Task: estimate the r²SCAN+rVV10 result for RbTl2Sn2 (110) (I4/mmm).
Answer: vacuum work function 3.67 eV

Q: What does r²SCAN give for MnFe8 (11-23) (R-3)?
A: The vacuum work function is 3.86 eV.

Q: What does r²SCAN give for the (010) surface of α-TiO (C2/m)?
A: The vacuum work function is 2.67 eV.
Experimentally, TiO (phase not stated) has a work function of 4.7 eV (photoemission spectroscopy).

Task: estimate the r²SCAN result for Nb3Rh7 (010) (Cmmm).
Answer: vacuum work function 4.78 eV